Computed values

With r²SCAN, we obtain for Mg3TeSe2 [No. 9] a shear modulus G of 16 GPa and a modulus of elasticity of 43 GPa.
With r²SCAN, we obtain for Co2TiSn [No. 123] a K0 of 148 GPa.
With r²SCAN, we obtain for the (151) surface of NbWB [Cmcm] a work function φ of 3.94 eV.
Calculations on BeCdSi2P4 [No. 82] with HSE yield a theoretical bandgap energy of 2.04 eV.
Calculations on Cu2GaAlSe4 [No. 82] with derived from a search for surface states (r2SCAN) (remark: may differ on a face or cut of like energy) yield a semilocal Eg(surface)/Eg(bulk) of 100 %.
With r²SCAN, we obtain for ScGa [Cmcm] a shear modulus G of 52 GPa and a modulus of elasticity of 129 GPa.
Calculations on the (100) Ti4N5 surface [No. 87] with GGA-PBEsol yield a surface formation energy of 1.54 J/m².
Calculations on the (112) surface of CaNiGa4 [Cmcm] with r²SCAN (remark: on (112), next to Ca, Ga and Ni) yield a DFT-r2SCAN energy of side-by-side H2 dissociation products of -0.79 eV.
With r2SCAN+rVV10, we obtain for Ca2NiGe2 [No. 12] a K0 of 66 GPa.
Calculations on La2SiO4Se [No. 57] with r²SCAN yield a crystal density of 5.74 g/cm³, a decomposition energy ΔEd (compound minus competing phases) of -28 meV atom⁻¹ and an E_coh per atom of 6.64 eV atom⁻¹. As measured, La2SiO4Se (Pbcm) has a density of 5.813 g/cm³ (orthorhombic, single crystal, 111 K, calculated from X-ray cell).
With r²SCAN, we obtain for a Be interstitial defect (Be_i) in CoAl2 [No. 227] an E_bind (single Be interstitial) of -0.98 eV, an excess volume of the cell with one added Be atom over the pristine cell of 15.0 Å^3 and a Be-induced change in net cell magnetic moment (one atom added) of 0.00 μ_B.
Calculations on Ho3Pt2Ga9 [No. 71] with r²SCAN (remark: −0.58 eV on another face) yield a meta-GGA (r2SCAN) adsorption energy for *H of -0.36 eV.